DFT results

GGA-PBEsol predicts that GaAl2P2Sb (space group I-4m2) has an elastic modulus C$_{13}$ of 53.85 GPa, an elastic modulus C$_{33}$ of 110.6 GPa, an elastic modulus C$_{44}$ of 48.53 GPa, a Poisson's ratio from the Hill-averaged bulk and shear moduli of 0.269, a theoretical Vickers hardness (H$_{v}$, empirical model) of 5.986 GPa and a polycrystalline longitudinal sound velocity of 5.816 km s⁻¹.